HSE06 gives La3SbO7 (space group No. 63) a theoretical minimum vertical gap between the valence and conduction bands of 5.05 eV, a theoretical SOC-corrected band gap of 4.71 eV, a ρ_calc of 6.56 g/cm³ and a formation energy ΔE_cp relative to the most competing phases of -60 meV atom⁻¹.
r2SCAN+rVV10 gives the ordered Ga1.75Al0.25O3(10-11) surface (space group No. 148) a specific surface energy of 1.79 J/m².
r2SCAN+rVV10 predicts that a (110)-oriented surface of barium carbide Ba2C3 (space group No. 12) has a specific surface energy of 0.77 J/m².
r2SCAN gives the copper nickel scandium sulfide CuNiSc4S8 (space group No. 216) an atomic volume of 20.1 A^3/atom.
r2SCAN predicts that Ba3SrBi2RhIrO10 (space group No. 5) has a ρ_calc of 7.93 g/cm³, a formation energy ΔE_cp relative to the most competing phases of 81 meV atom⁻¹ and an energy of cohesion of 4.89 eV atom⁻¹.
r2SCAN predicts that ordered SiSe0.5S1.5 (space group No. 14) has a bulk elastic modulus of 11 GPa.
r2SCAN gives Sr5Sb2O2 (space group No. 62) an atomic volume of 29.6 A^3/atom.
r2SCAN predicts that the (112) surface of Sr2MgMoO6 (space group I4/m) has a specific surface energy of 1.26 J/m².